## Gd2MoO2 (gadolinium molybdenum oxide) in I4/mmm, ε_[001] = -1%, uniaxial
PBEsol results
lattice constant a: 3.898 angstrom
c: 12.46 angstrom
D_calc: 7.764 g/cm^3
mean distance to the closest neighbouring atom: 2.480 angstrom
shortest O–neighbor distance in the first coordination shell: 2.250 angstrom
distance from O to its farthest first-shell neighbor: 2.250 angstrom